DFT results

When an O atom (bonded to 3 In and 1 Ga; 2.88 Å from the defect) at an O vacancy (charge +2; the missing O was bonded to 3 In and 1 Ga; nearest metals Ga at 2.2 Å, In at 2.2 Å, In at 2.3 Å, In at 2.6 Å and Ga at 3.4 Å) in glassy InGaZnO4 is calculated with DFT (r2SCAN) (remark: not checked against measurements; a learned potential made the glass; without the cell's charged background, about 0.2 eV higher per unit of positive charge; with the core hole its sign may differ), the initial-state O 1s core-level shift (CLS) from the mean O binding energy in the defect-free film is 0.03 eV and the initial-state O 1s core-level binding energy shift relative to the same atom in the defect-free structure is 0.21 eV.